Simulation summary

According to r2SCAN+rVV10, WTiSiGe (Pmm2) has a density of states within about 0.4 eV of the Fermi level of 0.409 states/eV per atom.
At the PBE+D3(BJ) level, Nb₃SnS₈ (Imm2) (remark: doubtful) shows a density of states within about 0.4 eV of the Fermi level of 0.572 states/eV per atom.
According to PBEsol, PrNi₂B₂C (I4/mmm) has a formation energy of -0.50 eV per atom.
According to PBEsol, the (110) rutile magnesium fluoride surface (film 13.1 angstroms in thickness) has an electron affinity of 2.98 eV.
At the LDA level, the (112̄0) Hg₃SeTe₂ surface (P3m1) (film 6.8 angstroms in thickness) shows a calculated smallest direct gap of 1.077 eV.
According to PBE+D3(BJ), an atomically thin sheet of WCTe (Cmc2₁) (3 layers thick) (remark: doubtful) has a cleavage energy of -0.01 J/m².
According to PBEsol, a neutral Au-site vacancy in AuCd (R3̄m) (32-atom supercell, Au-rich conditions) has a formation energy of 0.53 eV.
At the SevenNet-0 (machine-learned potential) level, Sc3Al2N5 (I4/mmm) shows a volume of 10.4 Å³ per atom.